Calculated properties

C<sub>2</sub>Cl<sub>4</sub>N<sub>3</sub>P [Cmcm], biaxially strained by -0.75% in the (010) plane by HSE06+D3 -> maximum distance from C to its first-shell neighbors 1.332 Å, out-of-plane strain normal to (010) 0.475 %
Ti<sub>5</sub>Co<sub>2</sub> [C2/c], under an applied pressure of 15 GPa by MS1 (remark: doubtful: the average over energy may be far from the value at the Fermi level itself, and can even change the other way) -> DOS near E<sub>F</sub> (about ±0.4 eV) 0.949 states/eV per atom
TaCo<sub>3</sub>Al<sub>2</sub> [P4/mmm] by HSE06 -> DOS near E<sub>F</sub> (about ±0.2 eV) 0.311 states/eV per atom
Hf<sub>3</sub>NbO<sub>8</sub> [P-4m2], biaxially strained by -0.75% in the (001) plane by r2SCAN (remark: doubtful: the average over energy may be far from the value at the Fermi level itself, and can even change the other way) -> DOS near E<sub>F</sub> (about ±0.4 eV) 0.299 states/eV per atom